First-principles data

crystal	space group	system	functional	remark	⁷³Ge isotropic HF parameter a [MHz]	⁷³Ge dipolar hyperfine constant T (A∥ = a_iso + 2T) [MHz]
diamond-cubic Ge	Fd-3m, #227	cobalt at a substitutional site, at the measured lattice, charge 0, spin 1/2, about C3v symmetry, nucleus: Ge with 4 Ge at 2.44 to 2.45 Å, 4.01 Å from the atom with the most spin, mean of 3 alike	PBEsol on HSE06 geometries	another electronic state than HSE06's; may be spin-contaminated; the isotropic part lacks core polarization	-19.8	-0.95